Calculated properties

Cu2HgSiSeS3 (space group Cm) / PET-MAD-S 1.6 (machine-learned potential) / enthalpy of formation: -0.47 eV atom⁻¹